Calculated properties

Compound; Symmetry; System; Theory; Remark; Surface energy γ [J/m2]
IrCo; P-6m2; (11-20) surface, 5.3 Å film; DFT-HSE06; doubtful: it includes the strain energy of another functional's geometry; 2.25